Formula; Symmetry; Case; Functional; Antimony-121 chemical isomer shift [mm/s]
K3SbBr6; R-3; -; r2SCAN+rVV10, calibrated; -9.92
Rh2Sb; Pnma; element: Sb; r2SCAN, calibrated; 2.79